{"compound": "Ca3Al2Ge4", "space_group": "C2/m", "system": "(110) surface, 7.7 Å film", "method": "BLYP", "WF [eV]": 2.70}
{"compound": "tetragonal MnPd6Al", "space_group": "P4/mmm, No. 123", "system": "neutral V_{Pd} defect (next to 4 Mn and 8 Pd), 32-atom cell, chemical potentials of the pure elements", "method": "MACE-MPA-0 (machine-learned potential)", "E_f [eV]": 1.38}
{"compound": "monoclinic B4NP2As(010) surface", "space_group": "Cm, No. 8", "system": "film 6.1 angstroms in thickness", "method": "PBEsol", "ionisation energy [eV]": 5.64}
{"compound": "1T-vanadium disulfide", "space_group": "P-3m1, No. 164", "system": "Ta_{V} defect, substitution level 1/9", "method": "HISS", "net spin magnetization integrated over the cell [μ_B]": 9.004, "maximum atom-resolved spin moment [μ_B]": 1.380}
{"compound": "rhombohedral TiNb5C3", "space_group": "R3, No. 146", "system": "neutral V_{C} defect, 36-atom cell, chemical potentials of the pure elements", "method": "r2SCAN+D3(BJ)+SOC", "remark": "doubtful: it includes the strain energy of another functional's geometry", "E_f [eV]": 3.02}
{"compound": "trigonal Nb2CuCS2", "space_group": "P3m1, No. 156", "method": "PBEsol+DMFT", "largest lasting magnetic moment of any d shell in the paramagnetic regime [μ_B]": 0.074, "max. instantaneous d moment [μ_B]": 1.673, "mass enhancement factor": 1.064}
{"compound": "cubic Cs2MnBr6", "space_group": "Fm-3m, No. 225", "method": "PET-OMat-S (machine-learned potential)", "remark": "without LO-TO splitting", "highest optical phonon frequency at Γ [1/cm]": 250}
{"compound": "tetragonal MgHgZn2Se4", "space_group": "I-4, No. 82", "method": "LDA", "CBM effective mass [m_0]": 0.07}
{"compound": "tetragonal manganese mononitride", "space_group": "I4/mmm, No. 139", "system": "As_{Mn} defect, substitution level 1/16", "method": "PBEsol", "lattice parameter along the a axis [Å]": 2.913, "c-axis lattice parameter [Å]": 4.067, "⟨d⟩ from the doped site to its 6 NNs [Å]": 2.012, "relative change in mean atomic volume [%]": 1.372}
{"compound": "orthorhombic cesium lead bromide(100) surface", "space_group": "Cmcm, No. 63", "system": "film 4.5 angstroms in thickness", "method": "HSE06", "E_vac − E_CBM [eV]": 2.59}
{"compound": "hexagonal Y6Ga2Al(10-10) surface", "space_group": "P-62m, No. 189", "system": "film 6.7 angstroms in thickness", "method": "HSE12s", "theoretical VBM–CBM gap [eV]": 0.00}
{"compound": "cubic MgScNiCu", "space_group": "F-43m, No. 216", "system": "Cd_{Sc} defect, substitution level 1/8", "method": "HSE06", "mean density of states in a window of roughly ±0.4 eV centred on EF [states/eV per atom]": 0.472}
{"compound": "monoclinic Ba2Cu2SSe2", "space_group": "C2/m, No. 12", "system": "neutral V_{Se} defect, 28-atom cell, chemical potentials of the pure elements", "method": "PBEsol+D3(BJ)", "remark": "doubtful: it includes the strain energy of another functional's geometry", "E_f [eV]": 4.09}
{"compound": "orthorhombic TaFeAs", "space_group": "Pnma, No. 62", "system": "neutral V_{Fe} defect, calculated in a cell of 24 atoms", "method": "PBEsol", "mean density of states in a window of roughly ±0.4 eV centred on EF [states/eV per atom]": 0.628}
{"compound": "orthorhombic TiNiCu4Al2", "space_group": "Pmmm, No. 47", "system": "Ge_{Al} defect (next to 2 Al, 8 Cu and 2 Ti), 25% Ge doping, +1% biaxial strain in the (010) plane ({100} in the parent tetragonal cell)", "method": "PBEsol", "mean density of states in a window of roughly ±0.4 eV centred on EF [states/eV per atom]": 0.574}
{"compound": "trigonal Ir5Pd(10-10) surface", "space_group": "P-3m1, No. 164", "system": "film 9.4 angstroms in thickness", "method": "r2SCAN", "E_surf [J/m2]": 2.77}